r²SCAN run on Ce5Tl3(101) surface in I4/mcm, Ce-terminated, with Tl beneath finished: workfunction = 3.12 eV
r²SCAN run on Mg2Rh3Te(10-10) surface in P-3m1, MgRh-terminated, with RhTe beneath finished: workfunction = 3.82 eV
r²SCAN run on cubic Laves phase TmIr2(111) surface, Tm-terminated, with 3 Ir beneath finished: workfunction = 2.25 eV
r²SCAN run on rock-salt YbS(111) surface in Fm-3m, terminated by half a plane of S, with Yb beneath finished: workfunction = 4.52 eV
r²SCAN run on ZrRuSi(11-21) surface in P-62m, RuSi-terminated, with Zr beneath finished: workfunction = 4.48 eV
r²SCAN+rVV10 run on CuIn2AsSe2(101) surface in I-4m2, Cu-terminated, with Se beneath finished: workfunction = 4.31 eV
r²SCAN run on MgAu2Ga in P63/mmc, (10-10) surface, ending in half a plane of Ga over MgAu2 finished: workfunction = 4.15 eV
r²SCAN run on SrLaPd4(111) surface in F-43m, terminated by half a plane of Sr, with Pd beneath finished: workfunction = 3.29 eV
r²SCAN run on Zr5AlPb3(0001) surface in P63/mcm, terminated by ZrAl (out of Zr2Al), with Zr3Pb3 beneath finished: workfunction = 3.63 eV
r²SCAN run on BaRh2B2(103) surface in I4/mmm, Rh-terminated, with B beneath finished: workfunction = 3.23 eV
r²SCAN run on L12 FePt3(110) surface in Pm-3m, terminated by 2 Pt, with FePt beneath finished: workfunction = 4.87 eV
r²SCAN run on Sc2CoAl8 in P4/mmm, (100) surface, ending in Sc2CoAl3 over 5 Al finished: workfunction = 4.10 eV
r²SCAN run on La2Pd2AsPO2 in P4mm, (101) surface, ending in P over PdO finished: workfunction = 4.21 eV
r²SCAN run on Sr3OsO6(001) surface in P-1, terminated by half a plane of O, with Sr beneath finished: workfunction = 3.08 eV
r²SCAN run on HfRhGa in P-62m, (11-20) surface, ending in 2 Ga over 3 Rh finished: workfunction = 4.37 eV
r²SCAN run on YScIr2(001) surface in P4/mmm, terminated by half a plane of Y, with Ir beneath finished: workfunction = 2.15 eV